CsZnP (P-6m2) / GGA-PBEsol / elastic tensor component C13 9.90 GPa / elastic tensor component C33 63.91 GPa / elastic tensor component C44 15.67 GPa / Poisson's ratio (Voigt–Reuss–Hill average) 0.233 / polycrystalline longitudinal sound velocity 3.950 km/s / transverse sound velocity vt of the polycrystalline aggregate 2.332 km/s
LiTaO2 (P63/mmc) / GGA-PBEsol / elastic tensor component C13 46.43 GPa / elastic tensor component C33 254.8 GPa / elastic tensor component C44 63.36 GPa / Poisson's ratio (Voigt–Reuss–Hill average) 0.228 / polycrystalline longitudinal sound velocity 5.770 km/s / transverse sound velocity vt of the polycrystalline aggregate 3.427 km/s
Se2Te3Zn5 (R3m) / GGA-PBEsol / elastic tensor component C13 32.32 GPa / elastic tensor component C33 101.3 GPa / elastic tensor component C44 22.08 GPa / Poisson's ratio (Voigt–Reuss–Hill average) 0.300 / polycrystalline longitudinal sound velocity 3.979 km/s / transverse sound velocity vt of the polycrystalline aggregate 2.126 km/s
Al2Ga3InP6 (P3m1) / GGA-PBEsol / elastic tensor component C13 39.72 GPa / elastic tensor component C33 174.0 GPa / elastic tensor component C44 35.80 GPa / Poisson's ratio (Voigt–Reuss–Hill average) 0.269 / HV (empirical estimate) 6.724 GPa / polycrystalline longitudinal sound velocity 6.164 km/s
LiGaTe2 (R-3m) / GGA-PBEsol / elastic tensor component C13 19.55 GPa / elastic tensor component C33 54.53 GPa / elastic tensor component C44 23.22 GPa / polarization-averaged intraband plasma energy 3.245 eV / intraband plasma energy for polarisation parallel to the basal plane 3.701 eV / Drude ħω_p (c-axis component) 2.048 eV
AlMoNbTa (P4mm) / GGA-PBEsol / elastic tensor component C13 151.6 GPa / elastic tensor component C33 262.6 GPa / elastic tensor component C44 93.16 GPa / polarization-averaged intraband plasma energy 4.112 eV / intraband plasma energy for polarisation parallel to the basal plane 4.409 eV / Drude ħω_p (c-axis component) 3.442 eV
CdPb4Se2Te3 (R3m) / GGA-PBEsol / elastic tensor component C13 39.84 GPa / elastic tensor component C33 69.24 GPa / elastic tensor component C44 27.62 GPa / Poisson's ratio (Voigt–Reuss–Hill average) 0.313 / polycrystalline longitudinal sound velocity 3.110 km/s / transverse sound velocity vt of the polycrystalline aggregate 1.623 km/s
CsRbZn2As2 (P-3m1) / GGA-PBEsol / elastic tensor component C13 9.17 GPa / elastic tensor component C33 50.87 GPa / elastic tensor component C44 14.82 GPa / Poisson's ratio (Voigt–Reuss–Hill average) 0.224 / polycrystalline longitudinal sound velocity 3.681 km/s / transverse sound velocity vt of the polycrystalline aggregate 2.196 km/s